Simulation summary

Calculations on (Al, Li) co-doped rutile TiO₂ (1 Ti-site Al and 1 interstitial Li in 8 f.u.) (lowest-energy configuration found, zero stress, space group P1) with PBEsol (remark: not checked against measurements) yield a calculated band gap of 2.13 eV.